Simulation summary

GGA-PBEsol gives S substituting for N (site 2 of 4) in Ti4V3MoN4 [Pmm2] (25% S) a cell length a of 4.020 Å, a lattice constant b of 4.337 Å, a length of lattice vector c of 8.894 Å, an average distance from the dopant site to its 6 nearest neighbors of 2.180 Å and a relative variation of the volume per atom of 10.51 %.
MACE-MPA-0 (machine-learned potential) gives In2PN [P-4m2] a cell volume per atom of 20 Å^3/atom.
GGA-PBE gives the (110) surface plane of SnKCsCl6 [F-43m] (3.7 Å slab) a theoretical minimum direct energy gap of 3.019 eV.
r²SCAN gives the (100) surface plane of AlYSi [Cmcm] (8.0 Å slab) (remark: doubtful: it includes the strain energy of another functional's geometry) a surface formation energy of 1.3 J m⁻².
GGA-PBEsol predicts that the (0001) surface plane of dhcp Ag (4.7 Å slab) has a mean nearest-neighbour (NN) spacing of 2.873 Å, a film thickness (nucleus to nucleus) of 2.357 Å and a minimum atomic pair distance r_min of 2.873 Å.
GGA-PBEsol predicts that Zn2CdMgS4 [P3m1] has a cell volume per atom of 21 Å^3/atom.
GGA-PBEsol gives nitrogen on the carbon site (N_C) (site 4 of 5) in ZrHfAl4C5 [R3m] (1 out of 15) a substitution energy of -3.5 eV.
MACE-MPA-0+D3(BJ) (machine-learned potential) predicts that aluminum on the silicon site (Al_Si) (site 1 of 2) in α-Si3N4 [P31c] (1 out of 12) has a substitution energy of 0.9 eV.
GGA-PBE predicts that the (001) surface of PtBiTe [P213] (13.5 Å film) has a vacuum work function of 4.3 eV.
HSE06@PBE predicts that the (0001) surface plane of SnO2 [P3221] (8.5 Å slab) has a theoretical band gap of 3.3 eV. In experiments on SnO2 (phase not stated), the band gap is 3.5 eV (approximate value, undoped n-type).
MACE-MPA-0+D3(BJ) (machine-learned potential) gives a neutral sulfur vacancy (V_S) (site 3 of 3) in ordered Cd0.2Hg0.8S [I-4m2] (30-site supercell, all Δμ = 0 relative to the elemental phases) an E_f of 1.9 eV.
PET-OMat-S (machine-learned potential) gives a neutral yttrium vacancy (V_Y) (site 1 of 2) in AlSc2YN4 [P2] (32-site supercell, all Δμ = 0 relative to the elemental phases) an E_f of 8.1 eV.
r²SCAN predicts that the (110) surface plane of chalcopyrite InCuSe2 (6.1 Å slab) has a conduction band minimum below the vacuum level of 4.4 eV. When InCuSe2 (chalcopyrite, I-42d) is measured, the electron affinity is 4.58 eV (300 K).
PBE+D3(BJ) predicts that a neutral tellurium vacancy (V_Te) (site 2 of 4) in BiSbSeTe2 [Cm] (30-site supercell, all Δμ = 0 relative to the elemental phases) has an E_f of 1.7 eV.
PBE+D3(BJ) predicts that MoNbS3Se [P3m1] has a cell length a of 3.250 Å and a length of lattice vector c of 12.15 Å.
GGA-PBE predicts that the (100) surface plane of AgCa [Cmcm] (4.1 Å slab) (remark: doubtful) has an electronic density of states near the Fermi level (within about 0.2 eV) of 0.364 states/eV per atom.
r²SCAN gives a neutral titanium vacancy (V_Ti) in TiZrBa2O6 [Fm-3m] (40-site supercell, all Δμ = 0 relative to the elemental phases) an E_f of 16.5 eV.
HSE gives an ultrathin sheet of Bi2Sb4Se9 an IP of 5.9 eV.
GGA-PBE predicts that AlCoRuNb [P4mm] has an electronic density of states near the Fermi level (within about 0.2 eV) of 0.717 states/eV per atom and an average vF of 2.931 10⁵ m/s.
GGA-PBEsol predicts that phosphorus on the selenium site (P_Se) (site 1 of 3) in Zn6S2Se3Te [P3m1] (1 out of 9) has a theoretical HOMO-LUMO gap of 0.000 eV.
GGA-PBEsol predicts that the (110) surface plane of fluorite-type CoSi2 [Fm-3m] (11.3 Å slab) has a mean nearest-neighbour (NN) spacing of 2.294 Å, a film thickness (nucleus to nucleus) of 9.458 Å and a minimum atomic pair distance r_min of 2.276 Å.
PET-OMat-S+D3(BJ) (machine-learned potential) gives In2Ga2AsPSb2 [Pm] a cell volume per atom of 28 Å^3/atom.
r²SCAN gives B substituting for Si (site 4 of 9) in Sn5Si9 [Cm] (1 in 27) an electronic density of states near the Fermi level (within about 0.4 eV) of 0.078 states/eV per atom.
GGA-PBEsol predicts that an ultrathin sheet of Pt2Sn2Se7S has a theoretical band gap of 0.8 eV.
MACE-MPA-0 (machine-learned potential) gives an ultrathin sheet of Mo2Ti2TeSe7 a formation enthalpy of -0.8 eV per atom.
GGA-PBE gives the (010) surface plane of monoclinic NbTe2 (7.2 Å slab) an electronic density of states near the Fermi level (within about 0.2 eV) of 0.473 states/eV per atom.
r²SCAN+rVV10 predicts that the (110) surface of Heusler VMn2Al [Fm-3m] (8.2 Å film) (remark: doubtful) has a magnetic moment per atom of 1.0 μB per atom.
r²SCAN+D3(BJ)-ATM predicts that MoSSe [Pnma] has a theoretical minimum direct energy gap of 1.527 eV.
rev-vdW-DF2 predicts that neutral sulfur on the selenium site (S_Se) in PdSeS [Pca21] (supercell of 24 atoms) (remark: doubtful) has an electronic density of states near the Fermi level (within about 0.4 eV) of 0.199 states/eV per atom.
HSE gives the (001) surface plane of ordered Ge0.4Si0.6 [C2/m] (film thickness: 10.6 Å, termination: H) a conduction band minimum below the vacuum level of 3.4 eV.
DFT-LDA predicts that the (100) surface of HfO2 [Pca21] (10.5 Å film) has an IP of 7.4 eV.
GGA-PBEsol predicts that a (100)-oriented film of ReVSi4 (~8 Å thick ({001} of the parent tetragonal lattice), outermost Si replaced by Sn) has an electronic density of states near the Fermi level (within about 0.2 eV) of 0.667 states/eV per atom.